First-principles data

SrWO$_{4}$ (Ia$\bar{3}$d) / r2SCAN+U / modulus of elasticity in shear 20 GPa / Young's modulus E 53 GPa
WMo$_{2}$Sb$_{4}$AsTe$_{2}$ (I4/mmm) / r2SCAN+rVV10 / modulus of elasticity in shear 87 GPa / Young's modulus E 213 GPa
TaO(AsO$_{4}$) (P4/n) / DFT (r2SCAN) / modulus of elasticity in shear 66 GPa / Young's modulus E 154 GPa
MgZr$_{2}$N$_{3}$ (C2/c) / DFT (PBEsol) / modulus of elasticity in shear 159 GPa / Young's modulus E 387 GPa
ZnBe$_{3}$Se$_{4}$ (I$\bar{4}$2m) / DFT (r2SCAN) / modulus of elasticity in shear 48 GPa / Young's modulus E 119 GPa
V3N (P21) / DFT (r2SCAN) / modulus of elasticity in shear 112 GPa / Young's modulus E 292 GPa
VOF$_{3}$ (I4$_{1}$/a) / DFT (r2SCAN) / modulus of elasticity in shear 13 GPa / Young's modulus E 30 GPa
LiYMgWN$_{4}$ (Pc) / DFT (r2SCAN) / modulus of elasticity in shear 25 GPa / Young's modulus E 67 GPa
V4C3 (Cmmm) / DFT (PBEsol) / modulus of elasticity in shear 173 GPa / Young's modulus E 426 GPa
HP-Bi$_{2}$O$_{3}$ (P31c) / r2SCAN+rVV10 / modulus of elasticity in shear 38 GPa / Young's modulus E 91 GPa [experimental value: Bi2O3 (β (tetragonal)): Young's modulus = 90 GPa (490 nm film on fused quartz, (021) oriented, nanoindentation)]
KY$_{2}$CuO$_{4}$ (P$\bar{3}$m1) / r2SCAN+U / modulus of elasticity in shear 41 GPa / Young's modulus E 109 GPa
CdZnSb$_{4}$ (P2$_{1}$2$_{1}$2$_{1}$) / r2SCAN+rVV10 / modulus of elasticity in shear 20 GPa / Young's modulus E 52 GPa
Nd$_{3}$Sc$_{2}$Al$_{3}$O$_{12}$ (Ia$\bar{3}$d) / DFT (r2SCAN) / modulus of elasticity in shear 89 GPa / Young's modulus E 226 GPa
ErCl$_{3}$ (C2/m) / r2SCAN+rVV10 / modulus of elasticity in shear 7 GPa / Young's modulus E 19 GPa
Cu$_{2}$ZnBeTe$_{4}$ (I$\bar{4}$2m) / r2SCAN+rVV10 / modulus of elasticity in shear 17 GPa / Young's modulus E 47 GPa
YScTe$_{2}$Se$_{2}$ (C2/c) / DFT (r2SCAN) / modulus of elasticity in shear 22 GPa / Young's modulus E 56 GPa